We ran r2SCAN on an O atom (bonded to 2 In, 1 Ga and 1 Zn; 3.38 Å from the defect) at interstitial H (charge -1; as a hydroxyl; nearest metals Zn at 2.2 Å, Zn at 2.4 Å, In at 2.8 Å, Ga at 2.9 Å and Zn at 3.1 Å) in amorphous-phase InGaZnO₄ (remark: such values missed their lab check; a learned potential made the glass; metals trap two of the electrons, and in HSE06 such forms are almost never as stable as charge +1; includes a lasting rearrangement of the glass) and found that its quadrupole coupling C_Q of ¹⁷O is 3.61 MHz and its field-gradient asymmetry η is 0.79.

We ran HSE06 on r2SCAN geometries on an O atom (bonded to 2 In and 2 Ga; 3.68 Å from the defect) at an O vacancy holding one H (charge -1; as H on metal; the missing O was bonded to 3 In and 1 Zn; nearest metals In at 1.9 Å, In at 2.2 Å, In at 2.2 Å, In at 2.4 Å and Zn at 2.9 Å) in non-crystalline In–Ga–Zn oxide with [In]:[Ga]:[Zn] = 4:2:3 (remark: such values missed their lab check; a learned potential made the glass; it may ionize in a larger cell; metals trap two of the electrons, and in HSE06 such forms are almost never as stable as charge +1) and found that its quadrupole coupling C_Q of ¹⁷O is 1.81 MHz.

When an O atom (bonded to 4 In; 3.40 Å from the defect) at an O vacancy holding one H (charge -1; as H on metal; the missing O was bonded to 3 In and 1 Ga; nearest metals Ga at 1.6 Å, In at 2.3 Å, In at 2.6 Å, In at 3.0 Å and In at 3.6 Å) in amorphous In-Ga oxide (In:Ga = 3:1) is calculated with LAK on r2SCAN geometries (remark: such values missed their lab check; a learned potential made the glass; it may ionize in a larger cell; metals trap two of the electrons, and in HSE06 such forms are almost never as stable as charge +1), the quadrupole coupling C_Q of ¹⁷O is -2.80 MHz.